Calculated properties

We ran rev-vdW-DF2 on a 5-layer stack of InSe in AbbA BccB CaaC AbbA CaaC stacking (sites lettered from the bottom, anions in capitals) (remark: not checked against measurements; sensitive to the choice of valence shells) and found that its interlayer distance between the facing atomic planes of layers 1 and 2 from the bottom is 3.011 angstrom, its interlayer distance between the facing atomic planes of layers 2 and 3 from the bottom is 3.007 angstrom, its interlayer distance between the facing atomic planes of layers 3 and 4 from the bottom is 3.006 angstrom and its interlayer distance between the facing atomic planes of layers 4 and 5 from the bottom is 3.010 angstrom.
When a 6-layer stack of WS2 in AbA BcB AbA CaC BcB CaC stacking (sites lettered from the bottom, anions in capitals) is calculated with optB86b-vdW (remark: not checked against measurements), the interlayer distance between the facing atomic planes of layers 1 and 2 from the bottom is 3.066 angstrom, the interlayer distance between the facing atomic planes of layers 2 and 3 from the bottom is 3.065 angstrom, the interlayer distance between the facing atomic planes of layers 3 and 4 from the bottom is 3.065 angstrom, the interlayer distance between the facing atomic planes of layers 4 and 5 from the bottom is 3.065 angstrom and the interlayer distance between the facing atomic planes of layers 5 and 6 from the bottom is 3.068 angstrom.
When 4-layer GaSe with AbbA CaaC AbbA BaaB stacking (stacking order: bottom → top, anions: uppercase) is calculated with rev-vdW-DF2 (remark: not checked against measurements; sensitive to the choice of valence shells), the interlayer distance between the facing atomic planes of layers 1 and 2 from the bottom is 3.210 angstrom, the interlayer distance between the facing atomic planes of layers 2 and 3 from the bottom is 3.206 angstrom and the interlayer distance between the facing atomic planes of layers 3 and 4 from the bottom is 3.240 angstrom.
We ran r2SCAN+rVV10 on a 6-layer stack of MoS2 in AbA CaC AbA BcB AbA BcB stacking (sites lettered from the bottom, anions in capitals) and found that its interlayer distance between the facing atomic planes of layers 1 and 2 from the bottom is 3.105 angstrom, its interlayer distance between the facing atomic planes of layers 2 and 3 from the bottom is 3.094 angstrom, its interlayer distance between the facing atomic planes of layers 3 and 4 from the bottom is 3.091 angstrom, its interlayer distance between the facing atomic planes of layers 4 and 5 from the bottom is 3.095 angstrom and its interlayer distance between the facing atomic planes of layers 5 and 6 from the bottom is 3.106 angstrom.